Formula; Symmetry; Theory; Computed energy difference ΔE (absorption onset minus band gap) [eV]; Direct absorption onset at α = 10 μm⁻¹ [eV]; Direct-transition absorption coefficient α(589 nm) [per μm]; Ideal PCE at 0.5 μm absorber thickness (direct transitions only) [%]
RbLiZnTe2; I-4m2; r2SCAN+rVV10 shifted to the HSE06 gap; 0.05; 3.18; 0.00; 11.1